First-principles data

compound & space group & system & functional & remark & Mg Bader charge averaged over 3 atoms located 4.4 Å from the center of the defect [e] \\
\hline
MgO & Fm-3m & vacancy of Mg next to a vacancy of O, charge -2 & r²SCAN & leaves out electrons in basins with no nucleus & 1.66 \\